Computed values

## amorphous InGaZnO<sub>4</sub> surface at a coverage of 6.9 OH per nm², surface In atom (bonded to 4 O, and to F of the adsorbate; 1.4 Å below the adsorbate-free surface's top heavy atom) beside intact adsorbed SiF4, adsorption density 0.86 nm⁻²
r2SCAN on r2SCAN+rVV10 geometries results
remark: one small patch, and a learned potential made the glass; the surface is metastable, as it has a lower form; a bond of the surface opens
Bader atomic charge q(In) in the electronic ground state: 1.99 e
QTAIM charge of In in the presence of the core hole, including the hole's charge: 2.44 e

## Ru(0001) surface with a 1/4 ML p(2×2) oxygen adlayer in hcp hollow sites, In atom (bonded to 3 Ru of the surface) of reacted InCl3 (split into In (on Ru) and 3 × Cl (on Ru)), adsorption density 0.99 nm⁻²
r2SCAN on r2SCAN+rVV10 geometries results
remark: other products may be lower
Bader atomic charge q(In) in the electronic ground state: 0.68 e
QTAIM charge of In in the presence of the core hole, including the hole's charge: 0.90 e
change in adsorbate Bader electron population from the ground state to the core-hole state (overestimates electron transfer): 0.81

## gaseous indium triiodide (InI3), In atom (bonded to 3 I), single molecule in vacuum
r2SCAN on r2SCAN+rVV10 geometries results
Bader atomic charge q(In) in the electronic ground state: 1.09 e
QTAIM charge of In in the presence of the core hole, including the hole's charge: 1.25 e

## single In interstitial in borosilicate glass containing four B per 15 Si atoms, charge +2 e, most stable site in each amorphous cell, cell-averaged
DFT (r2SCAN) results
remark: the glass is a bond-switching model
net Bader charge of In: 1.51 e
total magnetic moment: 1 μB

## bixbyite In<sub>2</sub>O<sub>3</sub>, Al<sub>In</sub> center, charge 0, on the In site with 6 O at 2.18 Å, atom: In with 6 O at 2.17 to 2.20 Å, 5.1 Å from the defect
DFT (r2SCAN) results
ground-state q<sub>Bader</sub>(In): 1.94 e
defect-induced change in the Bader charge on indium: 0.00 e

## gaseous isopropoxodimethylindium (InMe2(OiPr)), In atom (bonded to O and 2 C), isolated molecule
r2SCAN on r2SCAN+rVV10 geometries results
Bader atomic charge q(In) in the electronic ground state: 1.32 e
QTAIM charge of In in the presence of the core hole, including the hole's charge: 1.70 e

## an extra In atom in amorphous Ta2O5, charge +3, mean over cells' lowest sites
DFT (r2SCAN) results
remark: a learned potential made the glass
net Bader charge of In: 2.03 e
total magnetic moment: 0 μB

## isolated In atom dissolved in low-density a-SiO<sub>2</sub>, charge: +1, configurational average over supercells
DFT (r2SCAN) results
remark: the glass is a bond-switching model
Bader charge of In at the start of migration: 0.93 e
net magnetic moment (spin) before the hop: 0 μB
closest-atom distance from In at the starting site for migration: 2.74 Å
strain energy of the amorphous host at the initial state of the hop: 0.27 eV

## amorphous silicon oxycarbide with 9% C and without H, containing one interstitial In atom, charge: +1, configurational average over supercells
DFT (r2SCAN) results
remark: the glass is a bond-switching model
Bader charge of In at the start of migration: 0.92 e
net magnetic moment (spin) before the hop: 0 μB
closest-atom distance from In at the starting site for migration: 2.74 Å
strain energy of the amorphous host at the initial state of the hop: 0.24 eV

## (101) face of alpha-cristobalite SiO<sub>2</sub> carrying 4.9 hydroxyls per square nanometre as single silanols, In atom (in C2H8HfInO3; bonded to 2 C and 2 O) of the adsorbed product of the step Hf-O-H* + InMe3 → Hf-O-InMe2* + CH4 (earlier: HfCl4 binds at O-H and loses Cl as HCl, then H2O replaces the grafted group's Cl with OH, releasing HCl (three times)), adsorption density 0.61 nm⁻²
r2SCAN on r2SCAN+rVV10 geometries results
remark: the product may have lower forms
Bader atomic charge q(In) in the electronic ground state: 1.39 e
QTAIM charge of In in the presence of the core hole, including the hole's charge: 1.79 e
change in adsorbate Bader electron population from the ground state to the core-hole state (overestimates electron transfer): 0.11

## cubic SiC (F-43m, No. 216), substitutional In on the Si site at the (111) extrinsic stacking fault, q = -1
DFT (r2SCAN) results
indium Bader net charge at the nearest site to the fault plane: 1.27 e
nearest-neighbour distance of In at the site closest to the fault plane: 2.128 Å
Bader charge of In far from the fault: 1.24 e
nearest-neighbor distance of In far from the fault: 2.123 Å

## clean (110) surface of InP, surface In atom (bonded to 3 P, and to N of the adsorbate; 0.1 Å below the adsorbate-free surface's top heavy atom; one of 2 alike) beside the adsorbed product of the step Hf(NMe2)4 → Hf(NMe2)3* + NMe2*, adsorption density 0.68 nm⁻²
r2SCAN on r2SCAN+rVV10 geometries results
remark: the product may have lower forms
Bader atomic charge q(In) in the electronic ground state: 1.12 e
QTAIM charge of In in the presence of the core hole, including the hole's charge: 1.30 e
spread of the In 3d5/2 initial-state shifts across like atoms (highest minus lowest): 0.31 eV